PBE run on tetragonal Ba4PbTi5O15 (space group No. 123) finished: formation energy per atom = -2.96 eV atom⁻¹
WC run on TiTaNb2N4 (space group P4/mmm) (remark: doubtful: it includes the strain energy of another functional's geometry) finished: formation energy per atom = -1.34 eV atom⁻¹
r2SCAN run on monoclinic Hf3WTi2N6 (space group No. 12) finished: formation energy per atom = -1.64 eV atom⁻¹
SCAN run on hexagonal CoFe (space group No. 187) (remark: doubtful: it includes the strain energy of another functional's geometry) finished: formation energy per atom = 0.50 eV atom⁻¹
PET-OMat-S (machine-learned potential) run on PtCoNi2Si2 (space group P3m1) finished: formation energy per atom = -0.48 eV atom⁻¹
r2SCAN run on trigonal Ti3S4Te2 (space group No. 164) (remark: doubtful: it includes the strain energy of another functional's geometry) finished: formation energy per atom = -1.23 eV atom⁻¹
r2SCAN run on trigonal SnCO4 (space group No. 150) finished: formation energy per atom = -0.80 eV atom⁻¹
PBE+U run on monoclinic SrFe2SiO6 (space group No. 5) finished: formation energy per atom = -2.55 eV atom⁻¹
PET-OMat-S (machine-learned potential) run on Hf6AlSiC4 (space group P-6m2) finished: formation energy per atom = -0.88 eV atom⁻¹
MACE-MPA-0 (machine-learned potential) run on hexagonal CuGa2SiN4 (space group No. 187) finished: formation energy per atom = -0.22 eV atom⁻¹
SCAN run on trigonal Cu2GaAlO4 (space group No. 164) (remark: doubtful: it includes the strain energy of another functional's geometry) finished: formation energy per atom = -1.94 eV atom⁻¹
PBEsol run on monoclinic Ge2SiN4 (space group No. 6) (remark: doubtful) finished: formation energy per atom = -0.54 eV atom⁻¹
PET-MAD-S 1.6 (machine-learned potential) run on orthorhombic HfZrTi2Si4 (space group No. 47) finished: formation energy per atom = -0.48 eV atom⁻¹
LDA run on rhombohedral Al4C2Si (space group No. 160) finished: formation energy per atom = 0.19 eV atom⁻¹
PBE+U run on rhombohedral Ag2FeC2O6 (space group No. 148) finished: formation energy per atom = -1.37 eV atom⁻¹
optB88-vdW run on monoclinic SnGe4SSe4 (space group No. 12) finished: formation energy per atom = -0.33 eV atom⁻¹
rSCAN run on VSiC2 (space group P3m1) (remark: doubtful: it includes the strain energy of another functional's geometry) finished: formation energy per atom = -0.09 eV atom⁻¹
PBE+D3 run on orthorhombic SnSiO4 (space group No. 51) (remark: doubtful: it includes the strain energy of another functional's geometry) finished: formation energy per atom = -1.90 eV atom⁻¹
r2SCAN run on cubic Sb4Si3O12 (space group No. 220) (remark: doubtful: it includes the strain energy of another functional's geometry) finished: formation energy per atom = -2.21 eV atom⁻¹
rev-vdW-DF2 run on trigonal Hf3S4Se2 (space group No. 164) (remark: doubtful: it includes the strain energy of another functional's geometry) finished: formation energy per atom = -1.67 eV atom⁻¹
PBE run on orthorhombic strontium magnesium fluoride (space group No. 36) finished: formation energy per atom = -3.70 eV atom⁻¹
PBE+D3(BJ) run on trigonal Hg2Ga2Se3Te (space group No. 156) finished: formation energy per atom = -0.12 eV atom⁻¹
AM05 run on trigonal ZnCd3Se2Te2 (space group No. 156) finished: formation energy per atom = -0.40 eV atom⁻¹
PBE+D3(BJ) run on trigonal In4TeSe2S (space group No. 156) finished: formation energy per atom = -0.43 eV atom⁻¹
PET-OMat-S (machine-learned potential) run on tetragonal YRu4Al8 (space group No. 139) finished: formation energy per atom = -0.54 eV atom⁻¹
r2SCAN run on rhombohedral NiAgCu4 (space group No. 166) (remark: doubtful: it includes the strain energy of another functional's geometry) finished: formation energy per atom = 0.50 eV atom⁻¹
PW91 run on orthorhombic PbPdS2 (space group No. 74) finished: formation energy per atom = -0.45 eV atom⁻¹
LDA run on monoclinic HfZr3S8 (space group No. 12) finished: formation energy per atom = -1.63 eV atom⁻¹
PBEsol run on Ti2TaRu3 (space group P4/mmm) finished: formation energy per atom = -0.61 eV atom⁻¹
PBE+D3 run on P2Se3 (space group R-3m) finished: formation energy per atom = 0.02 eV atom⁻¹
r2SCAN+D3(BJ)-ATM run on TaC (space group F-43m) finished: formation energy per atom = -0.24 eV atom⁻¹ [experimental value: TaC (Fm-3m): formation enthalpy -146.4 kJ/mol (single crystal, 298 K)]
TPSS run on Mo3ReS8 (space group Pmm2) (remark: doubtful: it includes the strain energy of another functional's geometry) finished: formation energy per atom = -0.71 eV atom⁻¹